bulk Janus 2H-MoSSe | DFT (LDA) (remark: doubtful: it includes the strain energy of another functional's geometry) | energy of formation -0.91 eV per atom